crystal & case & method & remark & result \\
\hline
T-phase (P42/nmc) HfO2 (001) film with 6 layers of metal ions and vacuum on both sides & 3.6 × 3.6 × 5.2 Å cell setting, -1.5% equibiaxial strain, adsorbate-free & r2SCAN+rVV10 & not checked against measurements & ⟨M–O⟩ bond length of 2-coordinated surface O atoms 2.00 Å; mean Bader charge of 2-coordinate oxygen at the surface -1.26 e; ⟨M–O⟩ bond length of 4-coordinated surface O atoms 2.22 Å; mean Bader charge of 4-coordinate oxygen at the surface -1.32 e \\
a free-standing (-101) film of 8 cation layers cut from monoclinic (P21/c) ZrO2 & at -1.5% biaxial strain, bare & r2SCAN+rVV10 & not checked against measurements & ⟨M–O⟩ bond length of 2-coordinated surface O atoms 2.02 Å; mean Bader charge of 2-coordinate oxygen at the surface -1.26 e; ⟨M–O⟩ bond length of 3-coordinated surface O atoms 2.12 Å; mean Bader charge of 3-coordinate oxygen at the surface -1.32 e \\
a free-standing (101) film of 8 cation layers cut from polar orthorhombic (Pca21) Hf0.5Zr0.5O2 & polar axis c, Hf and Zr in alternate planes, at +3% biaxial strain, bare & r2SCAN+rVV10 & not checked against measurements; it may have no barrier to the lower form; only metastable & average bond length of 2-fold coordinated O at the negative polar surface 1.98 Å; mean net atomic charge from Bader analysis for oxygen bonded to 2 cations on the face at the negative end of the polarisation -1.24 e; average bond length of 3-fold coordinated O at the negative polar surface 2.17 Å; mean net atomic charge from Bader analysis for oxygen bonded to 3 cations on the face at the negative end of the polarisation -1.34 e \\